DFT (LDA) gives SrPbHf2S4O2 (Imm2) (remark: doubtful: it includes the strain energy of another functional's geometry) a ΔE_mix vs. Imm2 SrPbHf2O6 and Imm2 SrPbHf2S6 of 10.23 meV/atom.